First-principles data

formula	case	method	remark	result
N on O's site near the interface of amorphous Al2O3 on amorphous InGaZn4O7	1.0 Å into the amorphous InGaZn4O7 from interface 1, at a site bonded to 1 Al + 2 Ga + 1 Zn	TASK	one site in one model; one charge is only metastable; includes a wider rearrangement of the stack; not converged with the cell's size; the same calculation in HSE06 missed its lab check	(+4/+3) charge transition level above the VBM of amorphous InGaZn<sub>4</sub>O<sub>7</sub> -1.08 eV
Mg on Hf's site near the interface of amorphous HfO2 on amorphous InGaZn4O7	0.7 Å into the amorphous HfO2 from interface 1, at a site bonded to 5 O	TASK	one site in one model; involves a charge at which the stack's own anions bond to each other; not converged with the cell's size; the same calculation in HSE06 missed its lab check	(+2/0) charge transition level above the VBM of amorphous InGaZn<sub>4</sub>O<sub>7</sub> 0.33 eV; (0/-2) charge transition level above the VBM of amorphous InGaZn<sub>4</sub>O<sub>7</sub> 0.68 eV